optB88-vdW//rev-vdW-DF2 run on Al(Me-amd)Cl₂ adsorbed on Al/Co-terminated CoAl(110), Me-amd: N,N'-dimethylacetamidinate (remark: the same calculation in rev-vdW-DF2 missed its lab check on binding energies) finished: ΔG of adsorption at 300 °C and a pressure of 10 Pa, harmonic adsorbate model = -0.08 eV, ΔG of adsorption at 400 °C and a pressure of 10 Pa, harmonic adsorbate model = 0.25 eV
r²SCAN run on one additional C atom incorporated in an amorphous TaC matrix, in one cell, at the highest saddle of the easiest endless path, with nearby atoms C 1.39, Ta 2.02, Ta 2.05, Ta 2.31 Å away (remark: a learned potential made the glass; no mode is imaginary here, as the unstable one also moves the host) finished: lowest of the three local vibrational mode (LVM) frequencies of C in the frozen host = 123 cm-1, intermediate of the three vibrational eigenfrequencies of the C atom in a static host = 862 cm-1, ω_max of the three C vibrational modes in the frozen-host approximation = 914 cm-1
r²SCAN run on MoP in P6̄m2, hexagonal, WC-type, uniaxial tension along [0001], other stress components relaxed (remark: this method missed its lab check; in r2SCAN an instability sets in before the peak) finished: ideal tensile strength (first maximum of the true stress) = 51.6 GPa, theoretical strength as a fraction of the modulus of elasticity E = 0.124
r²SCAN run on a-In-Ga-O (cation ratio In:Ga = 1:5), O atom (neighbours Ga at 1.80 Å (which has 4 O), Ga at 1.93 Å (5 O), Ga at 1.93 Å (4 O); 3.21 Å from the defect) at interstitial H (charge -1; as H on metal; nearest metals Ga at 1.5 Å, Ga at 2.3 Å, Ga at 2.9 Å, Ga at 3.3 Å and In at 3.4 Å) (remark: such values missed their lab check; a learned potential made the glass; usually not the lowest form at this charge) finished: ¹⁷O C_Q = 5.37 MHz, asymmetry ηQ of the quadrupole coupling tensor = 0.81
LAK on r2SCAN geometries run on amorphous InGaZnO4 of low density (5.53 g/cm³), O atom (bonded to 1 In, 1 Ga and 1 Zn; to 2 In, 1 Ga and 1 Zn without the defect; 3.47 Å from the defect) at an O vacancy holding two H (charge 0; as two H on metals; the missing O was bonded to 3 In and 1 Ga; nearest metals Ga at 1.9 Å, In at 2.3 Å, In at 2.4 Å, In at 2.8 Å and Zn at 3.3 Å) (remark: such values missed their lab check; a learned potential made the glass; includes a lasting rearrangement of the glass) finished: ¹⁷O C_Q = 3.25 MHz
GGA-PBEsol run on α-cristobalite SiO2(101) with 4.9 single silanols per nm², band of the O-H stretch of OH bonded to Si (one mode per cell) at the reacting site before the step B-O-H* + Hf(NMe2)4 → B-O-Hf(NMe2)3* + HNMe2 (earlier: BCl3 binds at O-H and loses Cl as HCl, then H2O replaces the grafted group's Cl with OH, releasing HCl (twice)), 1.6 nm² cell (remark: not checked against measurements; rough, from few k-points) finished: sum of the two in-plane components of the infrared intensity per cell = 170 km/mol
transition-state theory with Eckart tunneling on PBE0-D3(BJ)//ωB97X-D3(BJ) run on the gas-phase protolysis GaF3 + CH3SH → Ga(CH3S)F2 + HF (remark: the same calculation in ωB97M-V missed its lab check on rates; overstated, as the saddle lies below the reactants) finished: common logarithm of the high-pressure limiting rate coefficient in cm³ molecule⁻¹ s⁻¹ at 100 °C = -9.4, common logarithm of the high-pressure limiting rate coefficient in cm³ molecule⁻¹ s⁻¹ at 200 °C = -9.4, common logarithm of the high-pressure limiting rate coefficient in cm³ molecule⁻¹ s⁻¹ at 300 °C = -9.5, common logarithm of the high-pressure limiting rate coefficient in cm³ molecule⁻¹ s⁻¹ at 400 °C = -9.9
PBEsol ΔSCF on r2SCAN+rVV10 geometries run on Si(100)-(2×1) with the dangling bond of every dimer atom saturated by one Cl, F atom (in F2Si; bonded to Si; one of 2 alike) of reacted SiF2 (turned into ClF2Si (with Cl from the slab, on Si)), surface coverage 0.85 nm⁻² (remark: its lab check passed, but had no case like this; other products may be lower) finished: F 1s core-level binding energy (CLBE, from the surface's pre-adsorption vacuum level, aligned to one measured peak) = 691.63 eV